Relaxed structures from a DFT study of the gas-phase reaction Hf(CH3O)(MeCp)2(CH3) + B(OH)(OSiH3)2 → Hf(OB(OSiH3)2)(CH3O)(MeCp)2 + CH4; second reactant: a molecular model of boron's hydroxyl, surface modeled: silica

They can include metastable forms and fragments. Learned potentials proposed many of the starting structures.

The reactants' complex (1 B, 14 C, 27 H, 1 Hf, 4 O and 2 Si atoms, singlet), relaxed in ωB97X-D3(BJ):
49
pbc="F F F"
Hf 0.652 0.209 0.696
C 1.467 -1.37 2.148
H 2.286 -1.017 2.798
H 1.851 -2.256 1.614
H 0.659 -1.724 2.812
C 2.4 -2.368 -1.129
H 1.435 -2.733 -1.51
H 2.654 -2.915 -0.21
H 3.17 -2.606 -1.88
C 2.346 -0.885 -0.891
C 1.603 0.041 -1.652
H 0.921 -0.231 -2.455
C 1.841 1.346 -1.15
H 1.424 2.27 -1.545
C 2.779 1.229 -0.087
H 3.204 2.047 0.492
C 3.075 -0.141 0.082
H 3.75 -0.564 0.824
C 0.635 3.845 0.601
H 1.706 3.859 0.352
H 0.421 4.759 1.178
H 0.062 3.905 -0.337
C 0.257 2.631 1.402
C -1.004 1.996 1.408
H -1.837 2.233 0.748
C -1.006 0.984 2.404
H -1.831 0.311 2.636
C 0.255 1.013 3.045
H 0.57 0.377 3.868
C 1.045 2 2.41
H 2.066 2.267 2.682
C -1.545 1.035 -1.795
H -1.243 2.069 -1.574
H -2.643 0.992 -1.878
H -1.106 0.733 -2.761
O -1.104 0.193 -0.756
O -0.612 -1.6 0.399
H -0.354 -2.514 0.531
B -1.451 -1.269 -0.801
O -0.977 -1.913 -1.987
Si -1.935 -2.666 -3.082
H -1.044 -3.112 -4.187
H -2.618 -3.861 -2.52
H -2.96 -1.748 -3.652
O -2.854 -1.503 -0.612
Si -3.855 -0.965 0.554
H -3.863 0.525 0.623
H -5.228 -1.433 0.242
H -3.468 -1.474 1.9
